Q: What does r²SCAN give for inverse Heusler Mn2RuSi (F-43m)?
A: The formation energy is -0.37 eV/atom.

Task: estimate the r2SCAN+rVV10 result for clinopyroxene GeMgO3.
Answer: formation energy -2.41 eV/atom
Experiment gives GeMgO3 (phase not stated) a formation enthalpy of -1208.3 kJ/mol (298 K).